Calculated properties

gaseous YO(OH) (name: hydroxooxoyttrium) was studied in binary-encounter-Bethe (BEB) theory on G0W0 levels//ωB97X-D3(BJ) (remark: not checked against measurements), where its total electron impact ionisation cross-section at 70 eV equals 9.93 Å², its total electron impact ionisation cross-section at 100 eV equals 9.79 Å², its total electron impact ionisation cross-section at 200 eV equals 8.00 Å², its total electron impact ionisation cross-section at 500 eV equals 4.82 Å² and its total electron impact ionisation cross-section at 1000 eV equals 2.95 Å².
Tc on Zr's site in monoclinic ZrO2 (P21/c) (charge +1, spin 1, about C1 symmetry, nucleus: Tc with 7 O at 1.92 to 2.17 Å, part of the defect and with the most spin) was studied in PBEsol on HSE06 geometries (remark: not checked against measurements), where its ⁹⁹Tc nuclear quadrupole coupling constant (NQCC), eQV_zz/h equals -26.6 MHz.
Within HSE, V_O near the interfaces of SiO2 on polar-terminated Al0.25Ga0.75N (interface 1, a-SiO2 on the metal face of Al0.25Ga0.75N(0001), 5.6 Å into the SiO2, site coordinated by 2 Si) (remark: one site in one model; this method missed its lab check) is found to have a Fermi contact coupling of 29Si at the atom carrying the most spin, charge state +1 of -1134.8 MHz.
An In atom (with a share of the trapped electrons; neighbours O at 2.12, 2.23, 2.28 and 2.43 Å; nearest metal Ga at 2.96 Å; 1.72 Å from the defect) at an O vacancy (charge 0; the missing O was bonded to 2 In and 1 Ga; nearest metals In at 1.7 Å, Ga at 1.9 Å, In at 2.4 Å, In at 3.4 Å and In at 3.4 Å) in amorphous InGaO_x (In/Ga = 2/1) was studied in r²SCAN (remark: not checked against measurements; a learned potential made the glass; it may ionize in a larger cell; with the core hole its sign may differ), where its ΔE_B(In 1s, initial state) with respect to the pristine-film In average equals 0.23 eV and its initial-state chemical shift of the In 1s XPS binding energy from the same atom's defect-free value equals 0.12 eV.
A defect pair of Mg-site Ga and O-site N in MgO (charge +1, spin 1/2, about C2v symmetry, nucleus: Ga with 1 N at 1.99 Å and 5 O at 2.02 to 2.06 Å, part of the defect, 1.99 Å from the atom with the most spin) was studied in DD-PBE0 on HSE06 geometries, where its ⁶⁹Ga quadrupole coupling constant equals -23.6 MHz and its atomic spin population (Voronoi partitioning) equals -0.006 electrons.
the gas-phase dissociative ionization e⁻ + Ti(SiH3)(NMe2)3 → Ti(SiH3)(NMe2)2⁺ (rearranged) + NMe2 + 2 e⁻ was studied in ωB97M-V//ωB97X-D3(BJ) (remark: not checked against measurements; a ground state's spin is unsure), where its thermodynamic energy threshold E_thr at 0 K equals 9.45 eV.
A defect pair of Si-site vanadium and the C self-interstitial in 4H-SiC (4H polytype, charge +3, Cs symmetry, local vibrational mode: the 2nd highest of 4) was studied in r²SCAN (remark: may lie within the host's longitudinal optical band), where its harmonic vibrational frequency equals 980 cm-1 and its harmonic vibrational wavenumber after ¹²C → ¹³C isotopic substitution of the defect's C equals 976 cm-1.
Within HISS, interstitial O near the interface of SiO2 on Si0.75Ge0.25(001) strained to Si (0.9 Å into the Si0.75Ge0.25 from interface 2, bonded to 2 Si at charge 0, Fermi level at the VBM of Si0.75Ge0.25, against O2 molecules) (remark: one site in one model; the defect moves or rebonds away from this site; not checked against measurements) is found to have a formation energy of the defect with charge q = 0 of -3.98 eV.
interstitial O near the interface of amorphous ZrO2 on amorphous Al2O3 (5.1 Å into the amorphous Al2O3 from interface 2, bonded to 2 O at charge +2, bonded to 3 Al at charge -2, Fermi level at the VBM of amorphous ZrO2, against O2 molecules) was studied in HSE (remark: one site in one model; its depth differs with its charge; not checked against measurements), where its formation energy of the defect with charge q = +2 equals -1.18 eV and its formation energy of the defect with charge q = +1 equals 0.08 eV.
Within r²SCAN+rVV10 on rescaled rev-vdW-DF2 geometries, inward diffusion of O at the Rh(100) surface (1.7 O atoms/nm², from its most stable site up to 2.15 Å deep to that 2.15 to 4.3 Å deep) (remark: not checked against measurements; the saddle leads to a state with a displaced host atom; not the effective barrier, as the route passes a lower minimum that would trap the atom) is found to have an energy of the saddle point relative to the starting site, without zero-point energy of 2.36 eV.
Within HSE, a defect pair of Si-site Al and Hf-site La in zircon-type HfSiO4 (charge -1, spin 1/2, about C1 symmetry, nucleus: Hf with 8 O at 2.05 to 2.30 Å, 2.05 Å from the atom with the most spin) is found to have an atomic spin population (Voronoi partitioning) of -0.013 electrons, a s contribution to the site's PAW-sphere spin magnetisation of -0.001 electrons, a p-orbital spin population in the atom's PAW sphere of -0.001 electrons and an atomic d spin population ρ_d (PAW sphere) of -0.013 electrons.
Within HSE, tetragonal (P42/nmc) ZrO2 co-doped with La on 3.12% and Sc on 3.12% of the cation sites, with compensating vacancies on 1.56% of the O sites (no applied stress, one SQS realization with cell contents Zr30LaScO63) (remark: not checked against measurements; the tetragonal cell is distorted, and is tetragonal only on average) is found to have a short lattice constant of the pseudocubic cell of 5.105 Å, an intermediate edge length of the pseudocubic cell of 5.106 Å and a longest pseudocubic axis of 5.210 Å.
Within PBEsol on r²SCAN geometries, a single Co interstitial in H-free a-SiOC containing 9% C (E_F halfway between the valence and conduction band edges) (remark: not checked against measurements; the glass is a bond-switching model; an electronic state is unsure; this method may prefer other sites) is found to have a minimum-energy charge state q of 0.00 e.
Within r²SCAN+rVV10, CO2 on clean Al(111) (molecularly adsorbed at 0.91 per nm²) (remark: at best metastable, as a reacted form is lower in r2SCAN+rVV10) is found to have a surface distortion energy of 0.35 eV, an adsorbate distortion energy of 3.96 eV, an adsorbate-slab interaction energy, excluding deformation energies of -4.90 eV, a non-local van der Waals contribution to the adsorption energy of -0.16 eV, an adsorption ΔZPE of -0.01 eV and a highest-frequency harmonic mode of the adsorbate of 1306 cm-1.
The reaction Ti-O + H2S → Ti-SH + H-O of one molecule with one Ti-O bond in amorphous TiO2 (at one 1.96 Å bond picked as typical, with the attacked Ti bonded to 6 O, and the leaving O to 3 Ti at angles of 99° and 102° to the bond) was studied in PBE0-D3(BJ) on r²SCAN+rVV10 geometries (remark: barely checked against measurements; a learned potential made the glass; other bonds change too; probably about 0.2 eV too low, to judge by coupled cluster on molecules; the search is unsure in glasses with a metal; the attacked bond doesn't fully break), where its ΔE‡ (relative to the separated gas molecule and glass) equals 3.12 eV and its reaction barrier measured from the molecule's most stable state beside the bond equals 0.83 eV.
Within HSE06 on r²SCAN geometries, an O atom (bonded to 2 In and 1 Zn; 2.89 Å from the defect) at an O vacancy holding one H (charge +1; as H on metal; the missing O was bonded to 2 Ga and 1 Zn; nearest metals Ga at 1.7 Å, Zn at 2.2 Å, Ga at 2.2 Å, Zn at 2.8 Å and Ga at 3.2 Å) in amorphous indium gallium zinc oxide with an atomic ratio of In:Ga:Zn = 2:3:1 (remark: such values missed their lab check; a learned potential made the glass; includes a lasting rearrangement of the glass) is found to have a nuclear quadrupole coupling constant C_Q of ¹⁷O of 6.62 MHz.